Calculated properties

With HSE06, we obtain for La4Zn4SiGe3 in C2 (remark: doubtful: the cells may differ in a second way, such as a distortion that only some of them made, so their differences needn't come from the stated change) a ΔH_mix relative to LaZnSi (I-4m2) and LaZnGe (I-4m2) of -0.659 meV atom⁻¹.